Calculated properties

formula; case; theory; harmonic wavenumber for a supercell of 64 lattice sites with single-k-point sampling [cm⁻¹]
Si; pair made of interstitial N and C at a substitutional site, charge -1, Cs symmetry, local vibrational mode: the highest of 5, an asymmetric Si-N-Si stretch; RPBE at r2SCAN's lattice; 1211